First-principles data

Q: What does PBEsol+DMFT give for V substituting for Fe (next to 2 Fe and 6 Si) in Fe2Si [P-3m1] (1 in 24)?
A: The maximum long-time d-shell magnetic moment in the paramagnetic phase is 2.269 μ_B and the highest instantaneous on-site magnetic moment of the d electrons is 2.549 μ_B.

Q: What does r²SCAN give for neutral Ru on the Pd site (Ru_Pd) in PdRuSi₄ [R-3m] (24 atoms per supercell)?
A: The average nearest-neighbor outward relaxation at the defect site is -0.054 Å and the largest atomic shift in the host crystal is 0.069 Å.

Q: What does r²SCAN give for substitutional P on the C site (P_C) in Al₄CN₂O [I-42m] (1-in-5 replacement) (remark: doubtful)?
A: The total spin magnetic moment of the cell is 0.481 μ_B and the maximum local spin moment is 0.005 μ_B.

Q: What does rVV10 give for a sheet of Zr₂HfS₆ [R-3] (1 ML)?
A: The ionisation energy is 6.6 eV.

Task: estimate the r²SCAN result for Bi substituting for C in AgNCO [P21/m] (1 in 8).
Answer: total spin magnetic moment of the cell 1 μ_B and maximum local spin moment 0.642 μ_B

Task: estimate the r²SCAN result for substitutional N on the O site (N_O) (site 2 of 2) in MoV₂TaO₆ [P1] (1-in-18 replacement) (remark: doubtful).
Answer: total spin magnetic moment of the cell 8 μ_B and maximum local spin moment 2.096 μ_B

Task: estimate the rev-vdW-DF2 result for substitutional Sb on the Ta site (Sb_Ta) (4-fold site) in Ta₅Si₃ [Fmmm] (1-in-20 replacement).
Answer: mean density of states in a window of roughly ±0.4 eV centred on EF 0.418 states/eV per atom

Q: What does HSE give for a (100) slab of Al₆P₅Sb [C2] (17.7 Å thick layer)?
A: The surface energy σ is 1.0 J/m2.